Computed values

crystal	space group	case	theory	remark	result
monoclinic ZrO2	P2_1/c	hafnium-on-zirconium substitution paired with a nitrogen-on-oxygen substitution, charge 0, spin 1/2, on the O site with 3 Zr at a mean 2.09 Å, about C1 symmetry, nucleus: O with 3 Zr at 2.04 to 2.17 Å, 2.79 Å from the atom with the most spin	r2SCAN on HSE06 geometries	this charge is never the stable one; the sign means little, as η is near 1	¹⁷O NQCC -0.80 MHz
the reaction CH3C(CH)OH* → CH3C(CH)O* + H* on Al/Cu-terminated η2-CuAl(001) (axes b < c < a)	-	-	rev-vdW-DF2	not checked against measurements	ΔEr (each adsorbed species calculated separately) -0.97 eV
In-Ga-O in the amorphous phase (In:Ga at. ratio 1:5)	-	Ga atom (with a share of the trapped electrons; neighbours O at 1.82, 1.92 and 2.02 Å; nearest metal Ga at 2.56 Å; 1.54 Å from the defect) at an O vacancy (charge 0; the missing O was bonded to 3 Ga; nearest metals Ga at 1.5 Å, Ga at 1.8 Å, Ga at 2.4 Å, Ga at 2.9 Å and In at 3.6 Å)	r2SCAN	a learned potential made the glass	gain ΔNs in sphere-integrated s-state occupation, referenced to the same atom in the defect-free system 0.10
RuAl	Pm-3m	freestanding 1.12 nm (111) film, 13-atomic-layer slab, Al termination on both surfaces, ordered O overlayer adsorbed on the upper one at a coverage of 6.5 atoms/nm², 300 K, current ∥ [10-1], atomic-sphere projection	r2SCAN	-	relative contribution of atomic layer 12 from the top (ruthenium) to the ballistic conductance 16.0 %; relative contribution of atomic layer 13 from the top (aluminum) to the ballistic conductance 1.6 %
corundum (Al2O3)	-	arsenic-on-oxygen substitution, M_tot = 1 μ_B at q = +2, M_tot = 0 μ_B at q = +1	HSE06	one charge is never the lowest (negative U); such values missed their lab check	lattice relaxation energy in charge state +2, starting from the relaxed structure of charge state +1 1.35 eV; Huang–Rhys factor on the q = +2 potential energy surface, starting from the q = +1 structure 27; effective mode energy in charge state +2, one-dimensional +2/+1 configuration coordinate 40 meV; lattice relaxation energy in charge state +1, starting from the relaxed structure of charge state +2 1.46 eV; Huang–Rhys factor on the q = +1 potential energy surface, starting from the q = +2 structure 30; effective mode energy in charge state +1, one-dimensional +2/+1 configuration coordinate 40 meV
amorphous In-Ga-Zn oxide (In:Ga:Zn = 3:1:1)	-	Zn atom (bonded to 3 O; to 4 O without the defect; 2.42 Å from the defect) at an O vacancy (charge 0; the missing O was bonded to 3 In and 1 Zn; nearest metals In at 1.8 Å, In at 2.1 Å, Zn at 2.4 Å, In at 2.4 Å and Ga at 2.9 Å)	LAK on r2SCAN geometries	such values missed their lab check; a learned potential made the glass	⁶⁷Zn quadrupolar coupling constant C_Q 54.4 MHz
anatase cell of 16 TiO2 units with 1 Y and 1 Sb occupying Ti positions	-	most favorable arrangement found, C2 symmetry, no external stress	DD-PBE0 on r2SCAN+rVV10 geometries	not checked against measurements	calculated energy gap 3.7 eV
amorphous HfO2 (6.7 OH per nm²) after substitution of Br for OH at 1.7 per nm²	-	recoil ejection of HfBr from the surface, T = 0 K, supercell area 1.19 nm², one trajectory following a 16.45 eV outward normal recoil of the whole HfBr species, with its Hf atom 2.58 Å deeper than the topmost atom and 5 Hf–O bonds to the surface	r2SCAN molecular dynamics	may be off, as the trajectory didn't conserve energy well; a learned potential made the glass	HfBrO(OH)2 exit angle relative to the normal as it clears the surface 12 degrees; tangential translational energy of the HfBrO(OH)2 fragment as it breaks free of the surface 0.06 eV; rotational and vibrational kinetic energy of HfBrO(OH)2 on leaving the surface 0.62 eV; kinetic energy in the slab upon escape of the HfBrO(OH)2 species 1.83 eV; maximum substrate atom displacement at the moment of HfBrO(OH)2 escape 0.91 angstrom
zinc-blende CdTe	-	silver-on-cadmium substitution, charge -1, atom: Te with 1 Ag at 2.79 Å and 3 Cd at 2.80 Å, 2.8 Å from the defect	PBEsol ΔSCF on r2SCAN geometries	such values missed their lab check, which had only other elements	Te 3d binding energy shift with respect to the pristine bulk -0.43 eV
wurtzite ZnO	P6_3mc	platinum-on-zinc substitution, charge -1, spin 1/2, about Cs symmetry, nucleus: O with 3 Zn at 1.90 to 2.01 Å and 1 Pt at 2.04 Å, 2.04 Å from the atom with the most spin, mean of 2 alike	DD-PBE0 on HSE06 geometries	-	isotropic ¹⁷O HFCC -6.86 MHz; ¹⁷O anisotropic HFCC A_aniso (A∥ = A_iso + 2A_aniso) -6.84 MHz; ¹⁷O NQCC -2.81 MHz; Voronoi atomic spin population ρ 0.034 electrons
diamond(111), with one H on each top C atom, after replacing 18.3 H per nm² by F	-	in-plane supercell area: 0.88 nm2	r2SCAN+rVV10	from a provisional projection	ICOHP_avg,before of retained C–C back bonds for surface C that ends up bonded to 1 added F -10.78 eV; mean ICOHP of the intact C–C back bonds after modification, for surface C bonded to 1 added F -10.77 eV
single-layer WS2 stacked on polar single-layer Al2Se3 with the α-In2Se3 structure	-	2×2 WS2 on the tetrahedral side of a √3×√3 polar layer strained to match, 30° twist, P toward WS2	optB86b-vdW	not checked against measurements; sensitive to the choice of valence shells	binding energy between the layers 19.04 meV/Å²; interlayer spacing d (between the facing atomic planes) 3.430 angstrom
SiH3CH3* → SiH2CH3* + H* over Si-terminated tetragonal WSi2(112) in the presence of 4.8 CH3 per nm²	-	periodic surface cell of 1.24 square nanometres	rev-vdW-DF2	this method missed its lab check on clean surfaces' barriers; the surface itself rearranges; the layer rearranges into a higher form than its reference, and a lower one may exist; the barrier may be too low, as DFT didn't follow the whole path; DFT didn't follow the whole path	transition-state energy relative to the adsorbed reactant 0.85 eV; activation barrier for the back reaction starting from separately adsorbed products 1.19 eV; ETS relative to the gas-phase reactant 0.63 eV
initially clean Ag(111) after adsorption of 6.9 F atoms per nm²	-	reaction F(g) → F(surface), in-plane supercell area: 0.86 nm2	r2SCAN+rVV10	this method missed its lab check	coverage-averaged reaction energy, 0 → this coverage -3.61 eV
gaseous GaMe(NHtBu)	-	name: (tert-butylamido)(methyl)gallium	G0W0@ωB97X-D3(BJ)//ωB97X-D3(BJ)	not checked against measurements	IE of occupied level 7, numbered from the top with degenerate levels merged 13.0 eV; IE of occupied level 8, numbered from the top with degenerate levels merged 13.1 eV; IE of occupied level 9, numbered from the top with degenerate levels merged 13.3 eV; IE of occupied level 10, numbered from the top with degenerate levels merged 13.9 eV; IE of occupied level 11, numbered from the top with degenerate levels merged 14.4 eV; IE of occupied level 12, numbered from the top with degenerate levels merged 15.2 eV
free monolayer of h-BN	-	one impact of a neutral 5 eV H atom, incident along the normal, on a line that passes 0.71 Å from B at the top and 0.73 Å from N at the top, slab at 0 K, depths below the host's highest atom, negative above it	r2SCAN molecular dynamics	one trajectory, not a mean	distance from the projectile to the nearest atom at 0.3 fs 2.85 angstrom; distance from the projectile to the nearest atom at 2.3 fs 2.25 angstrom; distance from the projectile to the nearest atom at 4.4 fs 1.66 angstrom; distance from the projectile to the nearest atom at 6.7 fs 1.11 angstrom; distance from the projectile to the nearest atom at 8.5 fs 0.95 angstrom; distance from the projectile to the nearest atom at 11.5 fs 1.23 angstrom